| Compound | Symmetry | Case | Functional | Remark | Result |
|---|---|---|---|---|---|
| ZrSn$_{2}$S$_{6}$ (zirconium tin sulfide) | P-31m | sheet, 1L | HSE06+D3 | - | VBM depth below vacuum 7.55 eV |
| Hf$_{5}$Nb$_{3}$In$_{4}$ intermetallic | Cm | - | DFT-HSE06 | doubtful: the cell and its end members may not have kept one structure | ΔH$_{mix}$ relative to Nb$_{2}$In (Cmcm) and Hf$_{2}$In (Cmcm) 18.18 meV per atom |
| ZrCoPt$_{2}$ intermetallic | - | (100) film, ~8 Å slab cut parallel to {110} of the tetragonal parent structure, with Fe occupying the outermost Co sites | DFT-HSE06 | - | electronic density of states near the Fermi level (within about 0.2 eV) 0.343 states/eV per atom; near-E$_{F}$ spin polarization -4.06 %; maximum site-projected spin moment 3.582 μ_B |
| YCuOSe | P4/nmm | Ni-on-Cu substitution (NiCu), 1 of 8 replaced | optB86b-vdW+U | - | total spin moment per cell 0.999 μ_B; maximum site-projected spin moment 0.873 μ_B |
| Ag$_{9}$Cu intermetallic | P4/m | - | DFT-PBEsol | - | formation energy from the elements 0.03 eV per atom |
| HfZrMoRh | F-43m | Ag substituting for Rh, 1 in 8 | vdW-DF-C09 | - | electronic density of states near the Fermi level (within about 0.4 eV) 0.785 states/eV per atom |
| La$_{4}$B$_{2}$N$_{5}$ | C2/m | - | DFT-PBEsol | - | electronic density of states near the Fermi level (within about 0.4 eV) 0.142 states/eV per atom |
| GeSSe | - | sheet | DFT-HSE06 | doubtful | VBM depth below vacuum 5.16 eV |
| Cs$_{4}$K$_{4}$Te$_{3}$Se | I4mm | - | DFT-r2SCAN | - | formation energy from the elements -1.25 eV per atom |
| Hf3Ta2NbC6 | P-1 | neutral Nb-on-Hf antisite (site 1 of 2), 24-atom cell | DFT-PBEsol | - | electronic density of states near the Fermi level (within about 0.4 eV) 0.286 states/eV per atom |
| SrZn$_{3}$ intermetallic | R-3m | (11-20) surface, t$_{film}$ = 4.3 Å | DFT-r2SCAN | - | work function Φ 3.43 eV |
| Cs$_{3}$H$_{2}$F | I4/mmm | - | HSEsol | - | calculated band gap 3.47 eV |